According to v2-sregTM, Sc2SbBi in Pbcm has a DOS within ~0.4 eV of EF of 0.274 states/eV per atom. According to MACE-MPA-0 (machine-learned potential), O substituting for Cl (4-fold site) in potassium cadmium trichloride in Imma (1 of 18 replaced) has a substitution energy of 1.57 eV. At the PET-OMat-S (machine-learned potential) level, Ag5Cu intermetallic in P4/mmm shows a lowest zone-center optical phonon frequency (negative if imaginary) of 54.29 cm^-1. At the TASK level, Sn substituting for Al (site 4 of 4) in Al2BP2As in P3m1 (1 of 16 replaced) shows a calculated largest gap near EF of 1.163 eV and a calculated HOMO-LUMO gap of 0.000 eV. At the r²SCAN level, Se substituting for S in barium disulfide in C2/c (1 of 16 replaced) shows a lattice constant a of 9.385 Å, a b of 4.792 Å, a c lattice constant of 9.087 Å, a ⟨dNN⟩ at the dopant site of 2.256 Å and a relative change in volume per atom of 0.841 %. According to GGA-PBEsol, In2Al5GeSb6 in P1 (pair in the close arrangement) (remark: doubtful) has a total spin moment ms of the cell of 0.221 Bohr magnetons, a largest on-site spin moment of 0.040 Bohr magnetons and a pair binding energy (negative = bound) of 0.090 eV. According to GGA-PBEsol, P substituting for Se (next to 1 Mg and 3 Zn) in MgZnSe2 (magnesium zinc selenide) in P3m1 (1 of 18 replaced) has a substitution energy of 2.31 eV. According to SevenNet-l3i5 (machine-learned potential), Mg3CdCu6Ga2 in P3m1 has a bulk modulus of 94 GPa. At the PET-MAD-S 1.6 (machine-learned potential) level, Fr2NiCl6 in Fm-3m shows a lowest zone-center optical phonon frequency (negative if imaginary) of 55.25 cm^-1. According to HSE, Ga5ScN6 (gallium scandium nitride) in Pmm2 has a volume per atom of 11.9 Å3/atom. At the SOGGA level, a neutral S-on-Se antisite defect (next to 3 Cd and 1 Zn) in Cd3Zn5S5Se3 in P1 (pure-element reservoirs, 32-atom supercell) (remark: doubtful: it includes the strain energy of another functional's geometry) shows a defect formation energy of -0.21 eV. At the HSE level, Ti substituting for Zn in zinc telluride in P6422 (1 of 12 replaced) (remark: doubtful: it includes the strain energy of another functional's geometry) shows a substitution energy of -0.22 eV. According to HSE, a neutral Hf-site vacancy in HfTiZnGa intermetallic in I-4m2 (supercell of 32 atoms) has a DOS within ~0.4 eV of EF of 0.534 states/eV per atom. At the HSE level, Ta substituting for Ca (12-fold site) in Ca3Zn2Ga9 intermetallic in C2/m (1 of 6 replaced) shows a DOS within ~0.4 eV of EF of 0.271 states/eV per atom. At the HSEsol level, Mo7Ni in Im-3m shows a DOS within ~0.4 eV of EF of 0.561 states/eV per atom. According to r²SCAN, the (010) surface plane of Ge5Si in P21/m (4.0-Å-thick slab passivated with hydrogen) has a surface energy referenced to the bulk and molecular H2 of 0.277 J m-2. At the rMS-RPBEl level, the (10-11) surface of SrMg2P2O8 in P-3 (3.9 Å film) shows a CBM depth below vacuum of 1.80 eV. According to DSH, As substituting for S in Zn5SSe3Te in R3m (1 of 4 replaced) (remark: doubtful: the k-mesh, or the interpolation on it, may be too coarse) has a calculated largest gap near EF of 1.614 eV. According to GGA-PBEsol, the (100) surface plane of Cs2MgCl4 (cesium magnesium chloride) in I4/mmm (film 5.1 angstroms in thickness) has a surface energy σ of 0.17 J m-2. At the GGA-PBEsol level, InSn5Ge6Si4 in P1 (pair in the middle configuration) (remark: doubtful: the reference from which the result counts may be unsound) shows a pair binding energy (negative = bound) of 0.149 eV. According to r²SCAN, the (100) surface plane of SrPtZn intermetallic in P4/nmm (film 8.7 angstroms in thickness) has a surface energy σ of 0.90 J m-2. At the r²SCAN level, Zr3Ti3Ir2 intermetallic in R32 shows a DOS within ~0.4 eV of EF of 1.143 states/eV per atom. At the r²SCAN level, SrAuBi intermetallic in F-43m shows a lattice constant a of 7.140 Å. According to LDA, In substituting for Cd in CsMg2Cd2As3 in Pmmm (1 in 8) has a calculated largest gap near EF of 0.229 eV and a calculated HOMO-LUMO gap of 0.000 eV.